Calculated properties

compound & symmetry & functional & remark & energy of mixing from TeS2 and NbS2 in the C2 structure [meV/atom] \\
\hline
NbTeS$_{4}$ & #12 & r²SCAN+D3(BJ) & doubtful: the cell and its end members may not have kept one structure & 76.25 \\